| crystal | symmetry | system | functional | remark | result |
|---|---|---|---|---|---|
| mawbyite (H2PbFe2As2O10) | - | iron-site platinum, with 25% platinum | HSE | not the ground state; doubtful | calculated largest gap near E_F 1.833 eV |
| TiNbN2 | I41/amd | (001) surface, 4.3 Å film | r²SCAN | - | electron work function 2.69 eV |
| Sn2Pt2S7Se | Cm | sheet, 1 layer | LAK | doubtful | ionization potential (IP) 6.77 eV |
| TiCoNiSi6 | P3m1 | - | r²SCAN | - | formation energy -0.37 eV atom⁻¹ |
| WMo3N4 | P-6m2 | - | GGA-PBEsol | - | density of electronic states g(E) within roughly 0.4 eV on either side of the Fermi level 0.388 states/eV per atom |
| (11-20) wurtzite LiCl surface | - | 9.8 Å thin film | r²SCAN+D4 | - | ionization potential (IP) 7.92 eV |
| monoclinic Ni2GeSi | P21/m, no. 11 | - | PET-OMat-S (machine-learned potential) | without LO-TO splitting | highest optical phonon frequency at Γ 374 cm⁻¹ |
| normal spinel Zn2SnO4 | - | - | MACE-MPA-0 (machine-learned potential) | - | formation energy -1.56 eV atom⁻¹ |